Simulation summary

compound; space group; functional; share of the lattice thermal conductivity that is tunnelling between modes at 600 K by the Boltzmann equation in r2SCAN+U [%]; mean width of the phonons, as a share of their frequency, at 600 K by the Boltzmann equation in r2SCAN+U [%]
strontium vanadium oxide (SrV4O9); P4/n; Boltzmann equation in r²SCAN+U; 16.87; 2.90
strontium iron oxide (Sr3Fe2O5); Immm; Boltzmann equation in r²SCAN+U; 20.78; 6.81
gadolinium iron oxide (Gd3FeO6); Cmc21; Boltzmann equation in r²SCAN+U; 21.14; 4.54